DFT results

IrMo4Rh3 (space group No. 139) by revTPSS (remark: doubtful: it includes the strain energy of another functional's geometry) => ΔE_mix vs. P4/mmm MoIr and P4/mmm MoRh -3.362 meV per atom